compound  symmetry  system  functional  result
ordered Al0.5Ga1.5O3  #146  (0001)-plane biaxial strain: +3%  DFT (r2SCAN)  lattice parameter a 5.086 Å; unit-cell parameter c 13.09 Å; crystal density 5.644 g/cc; mean nearest-neighbour distance 1.939 Å; shortest Al–neighbor distance in the first coordination shell 1.911 Å; longest Al bond length in the first coordination shell 1.990 Å
Co4Pd3Fe2  #12  -  PET-OMat-S (machine-learned potential)  incompressibility 147 GPa
Pd3Cu3Au2  #65  -  DFT-PBEsol  N(E) within ~0.2 eV of E_F 0.463 states/eV per atom
Hf2NbGeO8  #65  -  DFT-PBEsol  lowest q = 0 optical phonon frequency ν_opt (minus sign if imaginary) 84.14 cm-1